Simulation summary

When a random alloy of Sr0.375Ca0.625V3O7 (Pnma) is calculated with r2SCAN+U, the V/N is 13 Å³ per atom. When the filled skutterudite NdOs₄P₁₂ (110) surface (top layer P, then 2 P) is calculated with r2SCAN, the electron work function is 4.7 eV. We ran r2SCAN on Pb₄Zr₃TiO₁₂ (PZT 75/25) (#8) and found that its minimum titanium–oxygen bond distance d_min is 1.81 Å, its minimum zirconium–oxygen bond distance d_min is 2.02 Å and its minimum lead–oxygen bond distance d_min is 2.38 Å. When sulfur on the chlorine site in antifluorite potassium chloroplatinate is calculated with HSE06, the charge-state transition level (+/0) referenced to the VBM is 1.01 eV, the charge-state transition level (+/0) under the CBM is 2.06 eV, the charge-state transition level (0/-) referenced to the VBM is 2.80 eV and the charge-state transition level (0/-) under the CBM is 0.27 eV. We ran r2SCAN on an excess electron self-trapped as a small polaron in ordered Sr₀.₈Ca₀.₂O (#87) (remark: no self-trapped carrier was found) and found that its self-trapping energy E_ST is 0.00 eV. We ran r2SCAN on a single molybdenum impurity atom in Nb₃Se₄ (#176) (remark: it replaces Nb; with a chemical potential of -0.83 eV for the replaced atom) and found that its enthalpy of dissolution of the solute from its elemental form is 0.09 eV. When Cu₂RhCl₆ (#2) is calculated with r2SCAN+rVV10, the net magnetic moment μ is 0.1 μB/atom. When O vacancy in Ca3SbBO3 (P63/mmc) is calculated with HSE06, the charge-state transition level (2+/+) referenced to the VBM is 0.61 eV, the charge-state transition level (2+/+) under the CBM is 2.29 eV, the charge-state transition level (+/0) referenced to the VBM is 0.84 eV and the charge-state transition level (+/0) under the CBM is 2.06 eV. We ran r2SCAN on the ScMgNi (010) surface (#63) (top layer Mg, then Sc) and found that its electron work function is 3.5 eV. We ran r2SCAN on a neutral missing manganese atom in Mn₄GaGeC₂ (#187) (2g position, fractional coordinates 0, 0, 0.34, Mn-rich chemical potential) and found that its E_f is 1.6 eV. We ran HSE06 on the CuAlSeS (110) surface (#24) (top layer CuAlSe₂, then CuAlS₂, from the bulk band edges) and found that its electron affinity χ is 3.6 eV. When indium on the cadmium site in Cu₂CdSnTe₂S₂ (#42) (under the most favorable growth conditions for the defect) is calculated with r2SCAN+rVV10 with HSE06 band edges (remark: further charges may be stable), the formation energy (charge +1, Fermi level at VBM) is 0.05 eV and the formation energy (charge -1, Fermi level at VBM) is 1.59 eV. When a missing sulfur atom in CuBSeS (#9) is calculated with r2SCAN with HSE06 band edges, the unpaired electron count at charge +2 is 0.00, the unpaired electron count at charge 0 is 0.00, the unpaired electron count at charge -1 is 1 and the unpaired electron count at charge -2 is 0.00. We ran HSE06 on N on O's site in pyrite-type SnO2 (Pa-3) (remark: further charges may be stable) and found that its charge-state transition level (3+/+) referenced to the VBM is 1.25 eV, its charge-state transition level (3+/+) under the CBM is 1.32 eV, its charge-state transition level (+/0) referenced to the VBM is 1.91 eV, its charge-state transition level (+/0) under the CBM is 0.66 eV, its charge-state transition level (0/-) referenced to the VBM is 2.52 eV and its charge-state transition level (0/-) under the CBM is 0.05 eV. When the (100) surface of NiNb2O6 (Pbcn) (ending in half a plane of Ni over O, from the bulk band edges) is calculated with r2SCAN+U, the electron affinity χ is 2.8 eV. We ran DD-RSH-CAM on antisite zinc on the tellurium sublattice in ordered Mg₀.₅Zn₀.₅Te (#122) and found that its charge-state transition level (2+/+) referenced to the VBM is 1.48 eV, its charge-state transition level (2+/+) under the CBM is 1.87 eV, its charge-state transition level (+/0) referenced to the VBM is 1.60 eV, its charge-state transition level (+/0) under the CBM is 1.76 eV, its charge-state transition level (0/-) referenced to the VBM is 2.37 eV and its charge-state transition level (0/-) under the CBM is 0.98 eV.